First-principles data

Ti3Al5 (Pmmm) / r2SCAN / longest distance from Ti to its first shell of neighbours: 2.935 Å
SrTiO3 (Imma, no. 74), (001) biaxial strain, ε = -0.8% / PBE / longest distance from Ti to its first shell of neighbours: 1.972 Å / strain normal to the (001) plane: 0.506 %
HfTi3O8 (C2/m), +0.75% uniaxial strain along [001] / PBE / longest distance from Ti to its first shell of neighbours: 2.047 Å / mean transverse strain: -0.270 %
TiWO5 (Pm, no. 6), at a pressure of 2.5 GPa / r2SCAN / longest distance from Ti to its first shell of neighbours: 2.109 Å / change in volume: -1.679 %
Ti2Pd3 (Cmcm) / PBEsol / longest distance from Ti to its first shell of neighbours: 3.099 Å
TiNiGe2Si2 (C2, no. 5), at a pressure of 20 GPa / PBEsol / longest distance from Ti to its first shell of neighbours: 2.639 Å / change in volume: -11.32 %
TiTaSi4 (F222, no. 22) / PBE / longest distance from Ti to its first shell of neighbours: 3.231 Å
TiSi2O6 (C2, no. 5), (001) biaxial strain, ε = +1.5% / PBE / longest distance from Ti to its first shell of neighbours: 1.818 Å / strain normal to the (001) plane: -0.583 %
Ti2SeS (Imm2), +1.5% biaxial strain in the (100) plane / PBE / longest distance from Ti to its first shell of neighbours: 2.598 Å / strain normal to the (100) plane: -1.056 %
ordered Hf0.25Ti0.75Si (Pmmm, no. 47), (010) biaxial strain, ε = +4.5% / PBE / longest distance from Ti to its first shell of neighbours: 2.885 Å / strain normal to the (010) plane: -7.143 %
LiAlTi2O6 (Pmm2, no. 25), at a pressure of 3 GPa / PBE / longest distance from Ti to its first shell of neighbours: 1.909 Å / change in volume: -10.69 %
HfTiGe2Si2 (C2, no. 5), [001] axis strained uniaxially by -1.6% / r2SCAN / longest distance from Ti to its first shell of neighbours: 3.357 Å / mean transverse strain: 0.335 %